First-principles data

r²SCAN+rVV10 gives R-3m NaLuS2(10-14) on Pnma YScO3(001) a work of separation of 1.09 J m⁻², a shortest interatomic distance across the interface of 2.07 Å and an interface dipole Δ of -0.105 eV. r²SCAN+rVV10 predicts that SrS$_{2}$ (112) grown on Na$_{2}$Se (110) has a work of separation of 0.582 J m⁻², a shortest interatomic distance across the interface of 2.70 Å and an interface dipole Δ of 0.194 eV. r²SCAN+rVV10 gives β-MoTe$_{2}$ (001) grown on BAs (110) (remark: this method failed a lab check: work of separation) a work of separation of 0.276 J m⁻². r²SCAN+rVV10 gives NbSe$_{2}$ (0001) grown on hexagonal CdS (11$\bar{2}$0), lattice match 2 (remark: this method failed a lab check: work of separation) a work of separation of 0.263 J m⁻².